Simulation summary

DFT-r2SCAN predicts that InY₃C₃ in Pmma has a mean Bader basin volume (Y) of 16.2 Å³, a mean Bader basin volume (In) of 33.1 Å³ and a mean Bader basin volume (C) of 16.5 Å³.

DFT-r2SCAN predicts that Li5SbSe4 in Immm has a mean Bader basin volume (Li) of 4.0 Å³, a mean Bader basin volume (Sb) of 22.0 Å³ and a mean Bader basin volume (Se) of 42.7 Å³.

DFT-r2SCAN gives Ba(O2)F in Cm a mean Bader basin volume (Ba) of 23.9 Å³, a mean Bader basin volume (O) of 14.0 Å³ and a mean Bader basin volume (F) of 15.2 Å³.

r²SCAN+rVV10 gives TlGeAsO4 in P21/m a mean Bader basin volume (Tl) of 31.4 Å³, a mean Bader basin volume (Ge) of 8.0 Å³, a mean Bader basin volume (As) of 16.6 Å³ and a mean Bader basin volume (O) of 16.2 Å³.